| crystal | symmetry | system | method | remark | result | experimental value |
|---|---|---|---|---|---|---|
| orthorhombic FeC4O4 | #72 | +1% uniaxial deformation along [100] | MS-PBEl | - | hole conductivity effective mass (directional harmonic mean) 3.411 mₑ | - |
| orthorhombic Ir2CoMoTa2Si3 | #38 | - | MACE-MPA-0 (machine-learned potential) | - | Voigt–Reuss–Hill shear modulus 105.0 GPa; Young's modulus E in the Hill approximation 276.6 GPa; Poisson's ratio (Hill) 0.317; longitudinal sound speed in the polycrystalline material 5.496 km/s; speed of sound (shear waves, polycrystal) 2.846 km/s; Debye temperature from elastic constants 393.3 K | - |
| trigonal Al3NbCN3 | #156 | - | PET-OMat-S (machine-learned potential) | without LO-TO splitting | highest Γ-point phonon frequency 748 cm^-1 | - |
| tetragonal Pd2Hf5 | #139 | - | DFT-PBEsol | - | mean atomic volume 19 Å³/atom | - |
| tetragonal K2GeBr6 | #87 | - | DFT-r2SCAN | - | median of the energy distribution of optical transitions 7.732 eV | - |
| trigonal selenium | - | - | r2SCAN+D3(BJ) | doubtful: it relaxed to a cell whose proportions differ from the given one's by over 8% | hole conductivity effective mass (directional harmonic mean) 0.392 mₑ; median of the energy distribution of optical transitions 3.395 eV | hole mass = 1.4 m_e (trigonal, density-of-states) |
| orthorhombic ordered MgS0.2Se0.8 | #71 | - | MACE-MPA-0 (machine-learned potential) | - | ΔHf -1.3 eV per atom | - |
| tetragonal Al2Co3Cu | #123 | in the TiCo3Al2 lattice | DFT-PBEsol | - | net spin moment 0.2 μB/atom | - |
| D022 TaPd3 | I4/mmm | +2.4% uniaxial strain along [100] | DFT (LDA) | - | density of states N(E) averaged over approximately EF ± 0.2 eV 0.378 states/eV per atom; mean carrier speed at the Fermi energy 5.111 10⁵ m/s | - |
| monoclinic C3ClN | #11 | - | DFT (LDA) | doubtful: it includes the strain energy of another functional's geometry | ΔHf 0.7 eV per atom | - |
| tetragonal AuPt6Cr | #123 | magnetic ordering: ferromagnetic | mBEEF | - | density of states N(E) averaged over approximately EF ± 0.4 eV 1.038 states/eV per atom; near-EF spin polarization 24.86 %; largest local spin magnetic moment μ_spin 2.982 μ_B | - |
| cubic LaRbCs2F6 | #225 | - | SOGGA | - | lowest Γ-point phonon frequency excluding acoustic modes (imaginary reported as negative) -89.49 cm^-1; average high-frequency dielectric constant 2.207; long-wavelength refractive index n∞ averaged over polarisation directions 1.486; optical anisotropy Δn (ne − no) 0.000 | - |
| LuAg5 | C2/m | - | r2SCAN+SOC | doubtful: it includes the strain energy of another functional's geometry | ΔHf -0.1 eV per atom | - |
| HfRh5 | Cmmm | - | DFT-r2SCAN | - | unit-cell parameter a 3.868 Å; unit-cell edge length b 11.74 Å; unit-cell parameter c 3.868 Å; crystal density 13.10 g/cm³; average nearest-neighbor distance 2.703 Å | - |
| tetragonal MnCs2F2Br4 | #139 | - | DD-RSH-CAM | - | calculated Eg 1.3 eV | - |
| orthorhombic Ni3Pd2GeSi3 | #38 | sheared by +3.6% between the [010] and [100] axes | DFT-r2SCAN | - | density of states N(E) averaged over approximately EF ± 0.2 eV 0.328 states/eV per atom; strain energy per atom 3.109 meV atom⁻¹; shearing stress 2.051 GPa | - |